Relaxed structures from a DFT study of CH3 adsorbed on Rh(111) precovered with 3.0 PF3 per nm²

They can include metastable forms and reference structures, such as a clean host or a free molecule. Learned potentials proposed many of the starting structures, and made any amorphous part.

A slab (CF9H3P3Rh64), relaxed in rev-vdW-DF2 with the first 32 atoms held:
80
Lattice="10.7803 0 0 -5.3901 9.336 0 0 0 22.5" pbc="T T F"
Rh 0 1.556 6
Rh 2.695 1.556 6
Rh 5.39 1.556 6
Rh 8.085 1.556 6
Rh -1.347 3.89 6
Rh 1.347 3.89 6
Rh 4.043 3.89 6
Rh 6.738 3.89 6
Rh -2.695 6.224 6
Rh 0 6.224 6
Rh 2.695 6.224 6
Rh 5.39 6.224 6
Rh -4.043 8.558 6
Rh -1.348 8.558 6
Rh 1.348 8.558 6
Rh 4.043 8.558 6
Rh 1.347 0.778 8.2
Rh 4.043 0.778 8.2
Rh 6.738 0.778 8.2
Rh 9.433 0.778 8.2
Rh 0 3.112 8.2
Rh 2.695 3.112 8.2
Rh 5.39 3.112 8.2
Rh 8.085 3.112 8.2
Rh -1.347 5.446 8.2
Rh 1.347 5.446 8.2
Rh 4.043 5.446 8.2
Rh 6.738 5.446 8.2
Rh -2.695 7.78 8.2
Rh 0 7.78 8.2
Rh 2.695 7.78 8.2
Rh 5.39 7.78 8.2
Rh 2.691 0.002 10.357
Rh 5.388 0.006 10.38
Rh 8.08 0.003 10.358
Rh 10.774 0.005 10.381
Rh 1.341 2.336 10.379
Rh 4.036 2.337 10.38
Rh 6.732 2.334 10.379
Rh 9.426 2.335 10.382
Rh -0.003 4.67 10.358
Rh 2.692 4.673 10.379
Rh 5.386 4.67 10.357
Rh 8.081 4.672 10.374
Rh -1.353 7.004 10.374
Rh 1.342 7.007 10.381
Rh 4.034 7.006 10.381
Rh 6.732 7.005 10.378
Rh 2.688 1.558 12.525
Rh 8.077 1.559 12.528
Rh -1.362 3.908 12.523
Rh 1.332 3.897 12.521
Rh 4.035 3.899 12.525
Rh 6.729 3.908 12.523
Rh -0.022 6.227 12.527
Rh 5.391 6.228 12.523
Rh -4.045 8.556 12.526
Rh -1.367 8.556 12.52
Rh 1.339 8.567 12.528
Rh 4.026 8.565 12.525
Rh -2.703 6.228 12.65
Rh -0.008 1.559 12.708
Rh 5.383 1.562 12.707
Rh 2.684 6.229 12.708
C -2.75 6.252 14.733
P -0.012 1.567 14.842
P 5.37 1.57 14.842
P 2.674 6.23 14.842
H -2.036 5.5 15.1
H 7.013 6.01 15.075
H -2.461 7.255 15.083
F 4.681 0.384 15.625
F 10.089 0.376 15.626
F 1.359 1.577 15.626
F 6.738 1.574 15.63
F -0.706 2.752 15.623
F 4.681 2.76 15.619
F 1.994 5.037 15.622
F 4.043 6.24 15.63
F 1.977 7.412 15.623

A slab (CF9H3P3Rh64), relaxed in rev-vdW-DF2 with the first 32 atoms held:
80
Lattice="10.7803 0 0 -5.3901 9.336 0 0 0 22.5" pbc="T T F"
Rh 0 1.556 6
Rh 2.695 1.556 6
Rh 5.39 1.556 6
Rh 8.085 1.556 6
Rh -1.347 3.89 6
Rh 1.347 3.89 6
Rh 4.043 3.89 6
Rh 6.738 3.89 6
Rh -2.695 6.224 6
Rh 0 6.224 6
Rh 2.695 6.224 6
Rh 5.39 6.224 6
Rh -4.043 8.558 6
Rh -1.348 8.558 6
Rh 1.348 8.558 6
Rh 4.043 8.558 6
Rh 1.347 0.778 8.2
Rh 4.043 0.778 8.2
Rh 6.738 0.778 8.2
Rh 9.433 0.778 8.2
Rh 0 3.112 8.2
Rh 2.695 3.112 8.2
Rh 5.39 3.112 8.2
Rh 8.085 3.112 8.2
Rh -1.347 5.446 8.2
Rh 1.347 5.446 8.2
Rh 4.043 5.446 8.2
Rh 6.738 5.446 8.2
Rh -2.695 7.78 8.2
Rh 0 7.78 8.2
Rh 2.695 7.78 8.2
Rh 5.39 7.78 8.2
Rh 2.692 0.003 10.357
Rh 5.389 0.007 10.397
Rh 8.081 0.006 10.364
Rh 10.774 0.004 10.396
Rh 1.341 2.33 10.372
Rh 4.038 2.333 10.373
Rh 6.734 2.333 10.38
Rh 9.426 2.335 10.382
Rh -0.008 4.672 10.357
Rh 2.69 4.669 10.374
Rh 5.39 4.67 10.356
Rh 8.081 4.672 10.378
Rh -4.043 7.009 10.377
Rh -1.36 7.006 10.376
Rh 1.334 7.012 10.364
Rh 4.045 7.01 10.361
Rh 2.684 1.56 12.525
Rh 8.072 1.585 12.526
Rh -1.35 3.896 12.525
Rh 1.343 3.91 12.518
Rh 4.024 3.913 12.524
Rh 6.724 3.901 12.519
Rh -0.018 6.213 12.521
Rh 5.392 6.211 12.519
Rh -4.047 8.564 12.526
Rh -1.359 8.568 12.525
Rh 2.691 6.209 12.56
Rh 1.332 8.553 12.566
Rh 4.042 8.552 12.564
Rh -0.004 1.566 12.7
Rh 5.377 1.57 12.71
Rh -2.701 6.231 12.707
C 2.681 7.706 14.201
H 2.686 6.66 14.62
H 3.581 8.206 14.643
H 1.788 8.206 14.652
P 0.017 1.623 14.832
P 5.27 1.73 14.836
P -2.711 6.239 14.84
F 0.773 0.486 15.63
F 9.427 1.537 15.621
F 3.869 1.825 15.562
F 0.624 2.857 15.604
F 5.967 2.939 15.578
F -2.144 4.995 15.631
F 6.704 6.376 15.622
F -1.914 7.359 15.621
F 5.876 0.575 15.734

A slab (CF9H3P3Rh64), relaxed in rev-vdW-DF2 with the first 32 atoms held:
80
Lattice="10.7803 0 0 -5.3901 9.336 0 0 0 22.5" pbc="T T F"
Rh 0 1.556 6
Rh 2.695 1.556 6
Rh 5.39 1.556 6
Rh 8.085 1.556 6
Rh -1.347 3.89 6
Rh 1.347 3.89 6
Rh 4.043 3.89 6
Rh 6.738 3.89 6
Rh -2.695 6.224 6
Rh 0 6.224 6
Rh 2.695 6.224 6
Rh 5.39 6.224 6
Rh -4.043 8.558 6
Rh -1.348 8.558 6
Rh 1.348 8.558 6
Rh 4.043 8.558 6
Rh 1.347 0.778 8.2
Rh 4.043 0.778 8.2
Rh 6.738 0.778 8.2
Rh 9.433 0.778 8.2
Rh 0 3.112 8.2
Rh 2.695 3.112 8.2
Rh 5.39 3.112 8.2
Rh 8.085 3.112 8.2
Rh -1.347 5.446 8.2
Rh 1.347 5.446 8.2
Rh 4.043 5.446 8.2
Rh 6.738 5.446 8.2
Rh -2.695 7.78 8.2
Rh 0 7.78 8.2
Rh 2.695 7.78 8.2
Rh 5.39 7.78 8.2
Rh 2.689 0.002 10.382
Rh 8.08 -0.001 10.374
Rh 10.777 -0.001 10.38
Rh -1.347 2.336 10.356
Rh 1.344 2.338 10.378
Rh 4.035 2.338 10.357
Rh 6.733 2.335 10.374
Rh -2.693 4.676 10.36
Rh 0 4.675 10.377
Rh 2.683 4.672 10.377
Rh 5.377 4.678 10.364
Rh -1.354 7.006 10.396
Rh 1.345 7.005 10.357
Rh 4.041 7.009 10.397
Rh 6.733 7.008 10.364
Rh -0.006 9.332 10.373
Rh -0.013 1.568 12.519
Rh 2.693 1.563 12.525
Rh 5.387 1.576 12.517
Rh 8.067 1.579 12.523
Rh -1.345 3.878 12.519
Rh 4.025 3.879 12.521
Rh -0.004 6.23 12.526
Rh 2.684 6.234 12.524
Rh -4.055 8.587 12.526
Rh 1.337 8.562 12.525
Rh 6.733 3.876 12.56
Rh -2.695 6.219 12.563
Rh 5.375 6.22 12.565
Rh 1.342 3.897 12.708
Rh -1.351 8.568 12.701
Rh 4.03 8.572 12.71
C 6.724 5.375 14.199
H 6.73 4.329 14.618
H -3.155 5.876 14.639
H 5.832 5.875 14.652
P 1.33 3.908 14.841
P -1.334 8.628 14.833
P 3.929 8.735 14.836
F 4.647 0.535 15.604
F 10.064 0.577 15.58
F 1.899 2.667 15.635
F -0.037 4.042 15.621
F 2.122 5.032 15.622
F -0.566 7.503 15.635
F -2.704 8.528 15.62
F 2.533 8.884 15.564
F 4.488 7.555 15.734

A slab (CF9H3P3Rh64), relaxed in rev-vdW-DF2 with the first 32 atoms held:
80
Lattice="10.7803 0 0 -5.3901 9.336 0 0 0 22.5" pbc="T T F"
Rh 0 1.556 6
Rh 2.695 1.556 6
Rh 5.39 1.556 6
Rh 8.085 1.556 6
Rh -1.347 3.89 6
Rh 1.347 3.89 6
Rh 4.043 3.89 6
Rh 6.738 3.89 6
Rh -2.695 6.224 6
Rh 0 6.224 6
Rh 2.695 6.224 6
Rh 5.39 6.224 6
Rh -4.043 8.558 6
Rh -1.348 8.558 6
Rh 1.348 8.558 6
Rh 4.043 8.558 6
Rh 1.347 0.778 8.2
Rh 4.043 0.778 8.2
Rh 6.738 0.778 8.2
Rh 9.433 0.778 8.2
Rh 0 3.112 8.2
Rh 2.695 3.112 8.2
Rh 5.39 3.112 8.2
Rh 8.085 3.112 8.2
Rh -1.347 5.446 8.2
Rh 1.347 5.446 8.2
Rh 4.043 5.446 8.2
Rh 6.738 5.446 8.2
Rh -2.695 7.78 8.2
Rh 0 7.78 8.2
Rh 2.695 7.78 8.2
Rh 5.39 7.78 8.2
Rh 2.683 0.007 10.361
Rh 5.392 0.008 10.369
Rh 8.083 0.002 10.372
Rh 10.768 0.004 10.375
Rh 1.348 2.342 10.377
Rh 4.045 2.336 10.377
Rh 6.727 2.33 10.398
Rh 9.423 2.336 10.359
Rh 0.002 4.664 10.373
Rh 2.688 4.664 10.379
Rh 5.377 4.672 10.366
Rh 8.081 4.668 10.361
Rh -1.352 6.999 10.375
Rh 1.347 7.006 10.359
Rh 4.043 7.007 10.393
Rh 6.727 7.005 10.361
Rh 2.678 1.548 12.522
Rh -0.013 1.563 12.518
Rh 8.08 1.577 12.525
Rh -1.346 3.88 12.523
Rh 4.021 3.895 12.525
Rh -0.017 6.245 12.52
Rh 2.682 6.231 12.52
Rh -1.363 8.55 12.515
Rh 1.333 8.544 12.524
Rh -4.037 8.591 12.519
Rh 6.744 3.894 12.551
Rh -2.688 6.241 12.565
Rh 5.376 6.224 12.572
Rh 5.375 1.553 12.714
Rh 1.335 3.901 12.709
Rh 4.033 8.571 12.707
C 6.769 5.465 14.197
H 6.824 4.435 14.63
H -3.127 6.022 14.62
H 5.865 5.944 14.653
P 5.263 1.374 14.838
P 1.304 3.925 14.842
P 4.013 8.651 14.839
F 5.849 0.097 15.563
F 8.906 0.607 15.599
F 3.864 1.395 15.573
F 0.908 2.618 15.635
F 2.628 4.26 15.638
F 0.349 4.924 15.608
F 5.373 8.463 15.628
F 5.975 2.458 15.748
F 3.167 7.593 15.651

A slab (CF9H3P3Rh64), relaxed in rev-vdW-DF2 with the first 32 atoms held:
80
Lattice="10.7803 0 0 -5.3901 9.336 0 0 0 22.5" pbc="T T F"
Rh 0 1.556 6
Rh 2.695 1.556 6
Rh 5.39 1.556 6
Rh 8.085 1.556 6
Rh -1.347 3.89 6
Rh 1.347 3.89 6
Rh 4.043 3.89 6
Rh 6.738 3.89 6
Rh -2.695 6.224 6
Rh 0 6.224 6
Rh 2.695 6.224 6
Rh 5.39 6.224 6
Rh -4.043 8.558 6
Rh -1.348 8.558 6
Rh 1.348 8.558 6
Rh 4.043 8.558 6
Rh 1.347 0.778 8.2
Rh 4.043 0.778 8.2
Rh 6.738 0.778 8.2
Rh 9.433 0.778 8.2
Rh 0 3.112 8.2
Rh 2.695 3.112 8.2
Rh 5.39 3.112 8.2
Rh 8.085 3.112 8.2
Rh -1.347 5.446 8.2
Rh 1.347 5.446 8.2
Rh 4.043 5.446 8.2
Rh 6.738 5.446 8.2
Rh -2.695 7.78 8.2
Rh 0 7.78 8.2
Rh 2.695 7.78 8.2
Rh 5.39 7.78 8.2
Rh 2.683 0.004 10.355
Rh 5.387 0.007 10.375
Rh 8.09 0.001 10.366
Rh 10.777 0.003 10.389
Rh 1.336 2.33 10.378
Rh 4.034 2.333 10.376
Rh 6.732 2.33 10.38
Rh 9.424 2.333 10.382
Rh -0.009 4.669 10.36
Rh 2.688 4.676 10.389
Rh 5.387 4.669 10.356
Rh 8.081 4.669 10.378
Rh -4.043 7.008 10.374
Rh -1.361 7.004 10.377
Rh 1.335 7.008 10.366
Rh 4.045 7.016 10.369
Rh 2.676 1.558 12.525
Rh 8.065 1.564 12.529
Rh -1.349 3.891 12.525
Rh 1.339 3.905 12.524
Rh 4.028 3.898 12.526
Rh 6.726 3.893 12.52
Rh -0.003 6.222 12.524
Rh 5.401 6.2 12.513
Rh -4.05 8.556 12.524
Rh -1.369 8.567 12.52
Rh 1.305 8.57 12.506
Rh 2.701 6.219 12.586
Rh 4.008 8.52 12.605
Rh -0.019 1.547 12.697
Rh 5.369 1.564 12.706
Rh -2.695 6.224 12.706
C 3.321 7.54 14.374
H 2.821 6.503 14.482
P -0.039 1.55 14.832
P 5.34 1.592 14.839
P -2.709 6.232 14.839
H 4.256 7.421 14.945
H 2.627 8.222 14.89
F 0.632 0.353 15.617
F 6.056 0.435 15.645
F 9.362 1.546 15.605
F 3.963 1.554 15.612
F 0.643 2.728 15.631
F 5.982 2.808 15.617
F -2.118 5.003 15.633
F 6.697 6.336 15.618
F -1.946 7.372 15.623
